DFT results

formula; space group; system; method; result
2H-MoTe2; P63/mmc; interstitial Ta; r²SCAN+rVV10; "Bader charge of the Ta atom (defect charge 0) 1.14 e; Bader charge of the Ta atom (defect charge -1) 1.14 e"
ordered Ga₀.₂₅Al₀.₇₅P; P4̄3m; Ta in an interstitial position, atomically ordered alloy; r²SCAN; "Bader charge of the Ta atom (defect charge +3) 1.15 e; Bader charge of the Ta atom (defect charge +2) 0.91 e; Bader charge of the Ta atom (defect charge +1) 0.78 e; Bader charge of the Ta atom (defect charge 0) 0.50 e; Bader charge of the Ta atom (defect charge -1) 0.25 e"